{"compound": "ordered Cd0.75Zn0.25Te0.5Se0.5", "space_group": "Cmm2, No. 35", "method": "HSE06", "remark": "doubtful: it includes the strain energy of another functional's geometry", "energy of mixing from Cd3ZnSe4 and Cd3ZnTe4 in the P-43m structure [meV/atom]": 16.43}